ScCoSn (P6̄2m) by r2SCAN → states at Fermi level with spin-orbit coupling 0.41 per eV per atom
Pr₄Si₃S₁₂ (R3c) by r2SCAN shifted to the HSE06 gap → refractive index at 589 nm (across c) 2.59, refractive index at 589 nm (along c) 2.60
BiNi₂Te₃ (R3̄m) by r2SCAN+rVV10 → reflectance (450 nm) 53 %, reflectance (550 nm) 56 %, reflectance (633 nm) 57 %, reflectance (650 nm) 58 %
C₁₄H₁₁FN₂O₃ (Cc) by r2SCAN+rVV10 → mean Bader basin volume (C) 9.3 Å³, mean Bader basin volume (H) 5.7 Å³, mean Bader basin volume (O) 16.0 Å³, mean Bader basin volume (N) 14.0 Å³, mean Bader basin volume (F) 15.0 Å³
CoSbTe (Pmn2₁) by r2SCAN → nearest neighbours (Co–Sb) 2.53 Å, nearest neighbours (Co–Te) 2.54 Å
Na₂Fe(CO₃)(SO₄) (P2₁/m) by HSE06 → calculated band gap 4.22 eV
CaAg₆Zn₆ (Immm) by r2SCAN → formation energy -0.16 eV per atom
Y₃Mg₃CuZnAl (P6̄) by r2SCAN → field gradient Vzz (Cu) 0.65 ×10²¹ V/m², field gradient's asymmetry (Cu) 0.00, quadrupole coupling size (Cu) 3.46 MHz, highest NQR line (Cu) 1.73 MHz, field gradient Vzz (Zn) 0.46 ×10²¹ V/m², field gradient's asymmetry (Zn) 0.00